Computed values

PBEsol+DMFT at 600 K, paramagnetic run on Pb2Mn3H2P4O16 (P21/c, #14) finished: largest DMFT instantaneous on-site magnetic moment (z component) = 4.88 Bohr magnetons, maximum single-axis long-lived local moment of the paramagnetic phase from DMFT = 4.9 Bohr magnetons, E_g (DMFT, paramagnetic) = 4.5 eV
PBEsol+DMFT at 600 K, paramagnetic run on Ba4CoTaO8 (Cmmm) finished: largest DMFT instantaneous on-site magnetic moment (z component) = 3.73 Bohr magnetons, maximum single-axis long-lived local moment of the paramagnetic phase from DMFT = 3.7 Bohr magnetons, E_g (DMFT, paramagnetic) = 2.8 eV
PBEsol+DMFT at 600 K, paramagnetic run on double perovskite WMnCa2O6 finished: largest DMFT instantaneous on-site magnetic moment (z component) = 4.81 Bohr magnetons, maximum single-axis long-lived local moment of the paramagnetic phase from DMFT = 4.8 Bohr magnetons, E_g (DMFT, paramagnetic) = 2.4 eV
PBEsol+DMFT at 600 K, paramagnetic run on 2H-MnBaO3 (P63/mmc, #194) finished: largest DMFT instantaneous on-site magnetic moment (z component) = 3.10 Bohr magnetons, maximum single-axis long-lived local moment of the paramagnetic phase from DMFT = 2.9 Bohr magnetons, E_g (DMFT, paramagnetic) = 1.6 eV
PBEsol+DMFT at 600 K, paramagnetic run on Al2FeI8 (C2/m, #12) finished: largest DMFT instantaneous on-site magnetic moment (z component) = 3.90 Bohr magnetons, maximum single-axis long-lived local moment of the paramagnetic phase from DMFT = 3.9 Bohr magnetons, E_g (DMFT, paramagnetic) = 2.0 eV
PBEsol+DMFT at 600 K, paramagnetic run on CoLi2Cl4 (Cmmm, #65) finished: largest DMFT instantaneous on-site magnetic moment (z component) = 2.93 Bohr magnetons, maximum single-axis long-lived local moment of the paramagnetic phase from DMFT = 2.9 Bohr magnetons, E_g (DMFT, paramagnetic) = 4.5 eV
PBEsol+DMFT at 600 K, paramagnetic run on Mn2Te3O8 (C2/c, #15) finished: largest DMFT instantaneous on-site magnetic moment (z component) = 4.87 Bohr magnetons, maximum single-axis long-lived local moment of the paramagnetic phase from DMFT = 4.9 Bohr magnetons, E_g (DMFT, paramagnetic) = 3.5 eV
PBEsol+DMFT at 600 K, paramagnetic run on FeLi2KO3 (Cmcm, #63) finished: largest DMFT instantaneous on-site magnetic moment (z component) = 4.67 Bohr magnetons, maximum single-axis long-lived local moment of the paramagnetic phase from DMFT = 4.6 Bohr magnetons, E_g (DMFT, paramagnetic) = 4.1 eV
PBEsol+DMFT at 600 K, paramagnetic run on Cr3AlLi4O8 (P2/m, #10) finished: largest DMFT instantaneous on-site magnetic moment (z component) = 3.05 Bohr magnetons, maximum single-axis long-lived local moment of the paramagnetic phase from DMFT = 2.9 Bohr magnetons, E_g (DMFT, paramagnetic) = 2.9 eV
PBEsol+DMFT at 600 K, paramagnetic run on AlNiLi2O4 (P2/m, #10) finished: largest DMFT instantaneous on-site magnetic moment (z component) = 1.87 Bohr magnetons, maximum single-axis long-lived local moment of the paramagnetic phase from DMFT = 1.8 Bohr magnetons, E_g (DMFT, paramagnetic) = 1.3 eV
PBEsol+DMFT at 600 K, paramagnetic run on Lu2MnSe4 (Fd-3m) finished: largest DMFT instantaneous on-site magnetic moment (z component) = 4.82 Bohr magnetons, maximum single-axis long-lived local moment of the paramagnetic phase from DMFT = 4.8 Bohr magnetons, E_g (DMFT, paramagnetic) = 1.8 eV
PBEsol+DMFT at 600 K, paramagnetic run on MnAs2O6 (P-31m) finished: largest DMFT instantaneous on-site magnetic moment (z component) = 4.89 Bohr magnetons, maximum single-axis long-lived local moment of the paramagnetic phase from DMFT = 4.9 Bohr magnetons, E_g (DMFT, paramagnetic) = 3.3 eV
PBEsol+DMFT at 600 K, paramagnetic run on LuCrO3 (Pnma) finished: largest DMFT instantaneous on-site magnetic moment (z component) = 3.04 Bohr magnetons, maximum single-axis long-lived local moment of the paramagnetic phase from DMFT = 2.9 Bohr magnetons, E_g (DMFT, paramagnetic) = 2.7 eV
PBEsol+DMFT at 600 K, paramagnetic run on Al2FeO4 (I41/amd, #141) finished: largest DMFT instantaneous on-site magnetic moment (z component) = 3.87 Bohr magnetons, maximum single-axis long-lived local moment of the paramagnetic phase from DMFT = 3.9 Bohr magnetons, E_g (DMFT, paramagnetic) = 4.3 eV
PBEsol+DMFT at 600 K, paramagnetic run on MnZn3Se4 (P-43m, #215) finished: largest DMFT instantaneous on-site magnetic moment (z component) = 4.82 Bohr magnetons, maximum single-axis long-lived local moment of the paramagnetic phase from DMFT = 4.8 Bohr magnetons, E_g (DMFT, paramagnetic) = 1.9 eV
PBEsol+DMFT at 600 K, paramagnetic run on Pr2Fe2O3Se2 (I4/mmm) (remark: 4f moments left out; 4f levels left out) finished: largest DMFT instantaneous on-site magnetic moment (z component) = 3.82 Bohr magnetons, maximum single-axis long-lived local moment of the paramagnetic phase from DMFT = 3.8 Bohr magnetons, E_g (DMFT, paramagnetic) = 2.1 eV
PBEsol+DMFT at 600 K, paramagnetic run on MnRb2Cl6 (Fm-3m, #225) finished: largest DMFT instantaneous on-site magnetic moment (z component) = 3.44 Bohr magnetons, maximum single-axis long-lived local moment of the paramagnetic phase from DMFT = 3.2 Bohr magnetons, E_g (DMFT, paramagnetic) = 1.9 eV
PBEsol+DMFT at 600 K, paramagnetic run on BiCrTeO6 (P-31c) finished: largest DMFT instantaneous on-site magnetic moment (z component) = 3.07 Bohr magnetons, maximum single-axis long-lived local moment of the paramagnetic phase from DMFT = 2.9 Bohr magnetons, E_g (DMFT, paramagnetic) = 2.7 eV
PBEsol+DMFT at 600 K, paramagnetic run on double perovskite WCoCa2O6 finished: largest DMFT instantaneous on-site magnetic moment (z component) = 2.88 Bohr magnetons, maximum single-axis long-lived local moment of the paramagnetic phase from DMFT = 2.8 Bohr magnetons, E_g (DMFT, paramagnetic) = 2.4 eV
PBEsol+DMFT at 600 K, paramagnetic run on TiMnLiBr6 (P312, #149) finished: largest DMFT instantaneous on-site magnetic moment (z component) = 4.88 Bohr magnetons, maximum single-axis long-lived local moment of the paramagnetic phase from DMFT = 4.9 Bohr magnetons, E_g (DMFT, paramagnetic) = 0.6 eV
PBEsol+DMFT at 600 K, paramagnetic run on W2MnLa2Ba2O12 (R-3m, #166) finished: largest DMFT instantaneous on-site magnetic moment (z component) = 4.76 Bohr magnetons, maximum single-axis long-lived local moment of the paramagnetic phase from DMFT = 4.7 Bohr magnetons, E_g (DMFT, paramagnetic) = 2.2 eV
PBEsol+DMFT at 600 K, paramagnetic run on Cr2MnO8 (P-3, #147) finished: largest DMFT instantaneous on-site magnetic moment (z component) = 3.07 Bohr magnetons, maximum single-axis long-lived local moment of the paramagnetic phase from DMFT = 2.8 Bohr magnetons, E_g (DMFT, paramagnetic) = 1.8 eV
PBEsol+DMFT at 600 K, paramagnetic run on CrNa3Cl6 (P-31c, #163) finished: largest DMFT instantaneous on-site magnetic moment (z component) = 3.22 Bohr magnetons, maximum single-axis long-lived local moment of the paramagnetic phase from DMFT = 3.1 Bohr magnetons, E_g (DMFT, paramagnetic) = 2.2 eV
PBEsol+DMFT at 600 K, paramagnetic run on TiCoPr2O6 (P21/c, #14) (remark: 4f moments left out; 4f levels left out) finished: largest DMFT instantaneous on-site magnetic moment (z component) = 2.88 Bohr magnetons, maximum single-axis long-lived local moment of the paramagnetic phase from DMFT = 2.8 Bohr magnetons, E_g (DMFT, paramagnetic) = 2.9 eV